Simulation summary

Q: What does B3LYP-D4/C-PCM give for the first transition state in the aqueous cleavage of the Si-C bond of SiF3-CH3 (a cluster model of a low-k organosilicate) by NH2O⁻ (3 further explicit waters, etchant at 1 mol/L, associative path; at this point: Si-O forms and H transfer)?
A: The Si-C distance (bond to the leaving group) is 1.819 Å, the magnitude of the imaginary frequency is 41 cm-1, the Si-O distance (forming bond) is 2.998 Å and the angle between the forming bond and the bond to the leaving group is 79 degrees.